[r²SCAN on HSE06 geometries] cubic GaP, magnesium dopant on a gallium site neighboring a phosphorus vacancy, charge -1, spin 1/2, about Cs symmetry: net spin on all the Ga atoms = 0.61 electrons, net spin on all the Mg atoms = 0.04 electrons, net spin on all the P atoms = 0.35 electrons